DFT results

HSE06 on r²SCAN geometries predicts that a Zn atom (bonded to 4 O; 3.66 Å from the defect) at an O vacancy holding two H (charge +2; as one H on metal and a hydroxyl; the missing O was bonded to 2 Ga and 1 Zn; nearest metals Ga at 1.5 Å, Zn at 2.4 Å, Ga at 2.5 Å, Zn at 3.1 Å and Zn at 3.3 Å) in amorphous Ga-Zn mixed oxide with a molar Ga-to-Zn ratio of 1:1 (remark: such values missed their lab check; a learned potential made the glass) has a ⁶⁷Zn C_Q of 31.1 MHz.

r²SCAN with semicore states predicts that a Zn atom (bonded to 4 O at 1.91 to 2.04 Å) in amorphous Ga-Zn mixed oxide with a molar Ga-to-Zn ratio of 1:5 (defect-free, quenched sample 4) (remark: such values missed their lab check; a learned potential made the glass) has a ⁶⁷Zn C_Q of 22.7 MHz.

HSE06 on r²SCAN geometries predicts that a Zn atom (bonded to 4 O; 3.39 Å from the defect) at an O vacancy holding one H (charge -1; as H on metal; the missing O was bonded to 1 Ga and 2 Zn; nearest metals Zn at 1.4 Å, Ga at 1.6 Å, Zn at 2.3 Å, Zn at 3.2 Å and Zn at 3.3 Å) in amorphous Ga-Zn oxide (Ga:Zn = 1:2) (remark: such values missed their lab check; a learned potential made the glass; metals trap two of the electrons, and in HSE06 such forms are almost never as stable as charge +1) has a ⁶⁷Zn C_Q of 39.4 MHz.

LAK on r²SCAN geometries predicts that a Zn atom (bonded to 4 O; to 5 O without the defect; 3.57 Å from the defect) at interstitial H (charge -1; as H on metal; nearest metals Zn at 1.7 Å, Zn at 1.7 Å, Zn at 1.9 Å, Zn at 3.1 Å and Zn at 3.2 Å) in amorphous In-Zn mixed oxide with a molar In-to-Zn ratio of 1:5 (remark: such values missed their lab check; a learned potential made the glass; usually not the lowest form at this charge) has a ⁶⁷Zn C_Q of -21.8 MHz.

LAK on r²SCAN geometries gives a Zn atom (bonded to 3 O and 1 H; to 4 O without the defect; 1.78 Å from the defect) at an O vacancy with one H 2.2 Å away (charge -1; as H on metal; the missing O was bonded to 2 In and 1 Zn; the metals nearest to the vacant site are In at 1.6 Å, In at 1.8 Å, Zn at 2.3 Å, In at 3.2 Å and In at 3.3 Å) in amorphous In-Zn mixed oxide with a molar In-to-Zn ratio of 1:1 (remark: such values missed their lab check; a learned potential made the glass; the structure isn't a minimum in HSE06; it may ionize in a larger cell; metals trap two of the electrons, and in HSE06 such forms are almost never as stable as charge +1) a ⁶⁷Zn C_Q of 30.5 MHz.

r2SCAN gives a Zn atom (bonded to 5 O; to 4 O without the defect; 3.35 Å from the defect) at an O vacancy (charge +2; the missing O was bonded to 3 Ga; nearest metals Ga at 1.7 Å, Ga at 1.9 Å, Ga at 2.5 Å, Ga at 3.3 Å and Zn at 3.3 Å) in amorphous Ga-Zn mixed oxide with a molar Ga-to-Zn ratio of 2:1 (remark: such values missed their lab check; a learned potential made the glass; includes a lasting rearrangement of the glass) a ⁶⁷Zn C_Q of -14.5 MHz and an electric field gradient asymmetry parameter of 0.64.

r²SCAN with semicore states gives a Zn atom (bonded to 4 O at 1.89 to 1.95 Å) in amorphous 3:2:1 indium-gallium-zinc oxide (defect-free, quenched sample 8) (remark: such values missed their lab check; a learned potential made the glass) a ⁶⁷Zn C_Q of 16.7 MHz.

LAK on r²SCAN geometries gives a Zn atom (bonded to 4 O at 1.89 to 2.00 Å) in amorphous In-Ga-Zn oxide (In:Ga:Zn = 2:1:1) (defect-free, quenched sample 8) (remark: such values missed their lab check; a learned potential made the glass) a ⁶⁷Zn C_Q of -16.4 MHz.

LAK on r²SCAN geometries gives a Zn atom (bonded to 5 O; 3.76 Å from the defect) at an O vacancy with one H 3.1 Å away (charge -1; as H on metal; the missing O was bonded to 1 In, 2 Ga and 1 Zn; the metals nearest to the vacant site are Zn at 1.6 Å, In at 2.0 Å, Ga at 2.3 Å, In at 3.2 Å and Ga at 3.4 Å) in amorphous InGaZnO4 of low density (5.24 g/cm³) (remark: such values missed their lab check; a learned potential made the glass; it may ionize in a larger cell; metals trap two of the electrons, and in HSE06 such forms are almost never as stable as charge +1) a ⁶⁷Zn C_Q of -24.3 MHz.

HSE06 on r²SCAN geometries gives a Zn atom (bonded to 4 O; 3.48 Å from the defect) at an O vacancy (charge +2; the missing O was bonded to 1 In, 1 Ga and 2 Zn; nearest metals Ga at 2.2 Å, Zn at 2.2 Å, Zn at 2.3 Å, In at 2.5 Å and Zn at 2.9 Å) in amorphous 1:3:6 indium-gallium-zinc oxide (remark: such values missed their lab check; a learned potential made the glass) a ⁶⁷Zn C_Q of 24.6 MHz.

LAK on r²SCAN geometries predicts that a Zn atom (with a share of the trapped electrons; neighbours O at 2.01, 2.02 and 2.05 Å; nearest metal In at 2.70 Å; 1.18 Å from the defect) at an O vacancy (charge 0; the missing O was bonded to 2 In and 1 Zn; nearest metals Zn at 1.2 Å, In at 1.9 Å, In at 2.1 Å, Zn at 3.2 Å and Zn at 3.4 Å) in amorphous In-Zn mixed oxide with a molar In-to-Zn ratio of 1:3 (remark: such values missed their lab check; a learned potential made the glass) has a ⁶⁷Zn C_Q of -15.2 MHz and an electric field gradient asymmetry parameter of 0.33.

r2SCAN predicts that a Zn atom (with a share of the trapped electrons; neighbours O at 1.96, 1.99 and 2.02 Å; nearest metal Zn at 2.49 Å; 4.01 Å from the defect) at interstitial H (charge -1; as a hydroxyl; nearest metals Zn at 2.5 Å, Zn at 2.6 Å, Zn at 2.6 Å, In at 2.7 Å and In at 2.7 Å) in amorphous In-Zn oxide (In:Zn = 1:2) (remark: such values missed their lab check; a learned potential made the glass; it may ionize in a larger cell; metals trap two of the electrons, and in HSE06 such forms are almost never as stable as charge +1; includes a lasting rearrangement of the glass) has a ⁶⁷Zn C_Q of -14.8 MHz and an electric field gradient asymmetry parameter of 0.74.

HSE06 on r²SCAN geometries gives a Zn atom (bonded to 5 O; 3.98 Å from the defect) at an O vacancy (charge +2; the missing O was bonded to 2 In and 2 Zn; nearest metals Zn at 2.2 Å, Zn at 2.2 Å, Ga at 2.7 Å, In at 2.8 Å and In at 2.9 Å) in amorphous In-Ga-Zn oxide (In:Ga:Zn = 1:1:4) (remark: such values missed their lab check; a learned potential made the glass) a ⁶⁷Zn C_Q of 32.8 MHz.

r2SCAN gives a Zn atom (bonded to 4 O; 2.54 Å from the defect) at interstitial H (charge -1; as a hydroxyl; nearest metals Zn at 2.5 Å, Zn at 2.8 Å, In at 2.8 Å, In at 2.8 Å and Zn at 2.8 Å) in amorphous In-Ga-Zn oxide (In:Ga:Zn = 5:1:3) (remark: such values missed their lab check; a learned potential made the glass; it may ionize in a larger cell; metals trap two of the electrons, and in HSE06 such forms are almost never as stable as charge +1; includes a lasting rearrangement of the glass) a ⁶⁷Zn C_Q of 26.2 MHz and an electric field gradient asymmetry parameter of 0.12.

LAK on r²SCAN geometries gives a Zn atom (bonded to 4 O; 2.84 Å from the defect) at an O vacancy with one H 2.4 Å away (charge -1; as H on metal; the missing O was bonded to 3 Ga; the metals nearest to the vacant site are Ga at 1.5 Å, Ga at 1.7 Å, Ga at 2.1 Å, Ga at 3.1 Å and Zn at 3.4 Å) in amorphous Ga-Zn oxide (Ga:Zn = 5:1) (remark: such values missed their lab check; a learned potential made the glass; metals trap two of the electrons) a ⁶⁷Zn C_Q of -17.3 MHz.

LAK on r²SCAN geometries predicts that a Zn atom (bonded to 5 O; 4.00 Å from the defect) at an O vacancy holding one H (charge +1; as H on metal; the missing O was bonded to 1 In and 2 Ga; nearest metals Ga at 1.9 Å, Ga at 2.2 Å, In at 2.8 Å, In at 3.4 Å and In at 3.5 Å) in amorphous In-Ga-Zn oxide (In:Ga:Zn = 3:1:1) (remark: such values missed their lab check; a learned potential made the glass) has a ⁶⁷Zn C_Q of -18.2 MHz.

r2SCAN gives a Zn atom (bonded to 4 O; 3.87 Å from the defect) at interstitial H (charge -1; as H on metal; nearest metals In at 1.9 Å, In at 2.0 Å, In at 2.8 Å, Zn at 3.0 Å and In at 3.2 Å) in amorphous In-Zn oxide (In:Zn = 5:1) (remark: such values missed their lab check; a learned potential made the glass; usually not the lowest form at this charge; includes a lasting rearrangement of the glass) a ⁶⁷Zn C_Q of -25.3 MHz and an electric field gradient asymmetry parameter of 0.89.

r2SCAN gives a Zn atom (bonded to 4 O; 2.62 Å from the defect) at interstitial H (charge -1; as H on metal; nearest metals Zn at 1.6 Å, Zn at 1.9 Å, Ga at 2.5 Å, Zn at 2.6 Å and Ga at 3.0 Å) in amorphous 1:1:2 indium-gallium-zinc oxide (remark: such values missed their lab check; a learned potential made the glass; usually not the lowest form at this charge) a ⁶⁷Zn C_Q of 24.4 MHz and an electric field gradient asymmetry parameter of 0.52.

r2SCAN gives a Zn atom (bonded to 3 O; to 4 O without the defect; 2.57 Å from the defect) at interstitial H (charge -1; as a hydroxyl; nearest metals Zn at 2.3 Å, Zn at 2.3 Å, Zn at 2.5 Å, Zn at 2.6 Å and Zn at 2.8 Å) in amorphous 2:1:3 indium-gallium-zinc oxide (remark: such values missed their lab check; a learned potential made the glass; metals trap two of the electrons, and in HSE06 such forms are almost never as stable as charge +1; includes a lasting rearrangement of the glass) a ⁶⁷Zn C_Q of 14.8 MHz and an electric field gradient asymmetry parameter of 0.73.

LAK on r²SCAN geometries gives a Zn atom (bonded to 4 O; 2.91 Å from the defect) at interstitial H (charge -1; as H on metal; nearest metals In at 1.9 Å, In at 2.0 Å, Zn at 2.9 Å, In at 3.1 Å and In at 3.1 Å) in amorphous In-Zn mixed oxide with a molar In-to-Zn ratio of 2:1 (remark: such values missed their lab check; a learned potential made the glass; usually not the lowest form at this charge; the sign means little, as η is near 1) a ⁶⁷Zn C_Q of 21.0 MHz.

HSE06 on r²SCAN geometries predicts that a Zn atom (neighbours O at 1.92, 1.92 and 1.93 Å; H at 1.67 Å; nearest metal Zn at 2.62 Å; 1.67 Å from the defect) at an O vacancy holding two H (charge +2; as one H on metal and a hydroxyl; the missing O was bonded to 1 In, 1 Ga and 2 Zn; nearest metals Zn at 1.9 Å, Zn at 2.0 Å, Ga at 2.2 Å, In at 2.4 Å and Ga at 3.5 Å) in amorphous 1:4:1 indium-gallium-zinc oxide (remark: such values missed their lab check; a learned potential made the glass; the structure isn't a minimum in HSE06) has a ⁶⁷Zn C_Q of 10.4 MHz and an electric field gradient asymmetry parameter of 0.71.

r²SCAN with semicore states gives a Zn atom (bonded to 5 O at 1.95 to 2.33 Å) in amorphous 1:3:2 indium-gallium-zinc oxide (defect-free, quenched sample 6) (remark: such values missed their lab check; a learned potential made the glass) a ⁶⁷Zn C_Q of 21.9 MHz.